crystal	space group	method	width of the hyperbolic range of photon energy [eV]	chroma C*	lightness L*	redness a*	yellowness b*	least plasma energy over polarisations [eV]
cubic TiW2Re	F-43m, no. 216	DFT-r2SCAN	0.00	2	78	0.00	2	6.26
cubic CaLaIn6	Fm-3m, no. 225	DFT-r2SCAN	0.00	3	91	-1	3	5.75
rhombohedral Th2SCl2	R-3m, no. 166	r2SCAN+rVV10	0.84	14	69	10	10	0.17
cubic LiHf3N4	I-43m, no. 217	DFT-r2SCAN	0.00	25	40	5	-24	3.43
NiAs-type NiTe	P6_3/mmc, no. 194	r2SCAN+rVV10	0.00	21	83	4	21	5.31
BaLaNbVO6	P-421m	DFT-r2SCAN	0.41	18	39	18	-1	0.05
hexagonal Sc4Si7	P-6m2, no. 187	DFT-r2SCAN	0.00	3	82	0.00	3	2.68
Y9Sn4Se10	Cmmm	DFT-r2SCAN	0.73	1	57	1	1	0.53
Sr7LaPt2	Cmmm	DFT-r2SCAN	0.00	18	84	-3	17	2.29
rhombohedral SrY3Te4	R3m, no. 160	DFT-r2SCAN	0.00	28	47	28	1	2.27
YMg3Hf12C4N12	Fmm2	DFT-r2SCAN	0.00	21	43	18	-11	4.18
trigonal ScTi2N3	P-3m1, no. 164	DFT-r2SCAN	0.20	50	71	20	46	3.81